DFT results

HSE06 gives rhombohedral FeRuMg2O6 (No. 146) (R3 order with 54% unlike pairs) (remark: doubtful) a net moment of 0.5 μB/atom.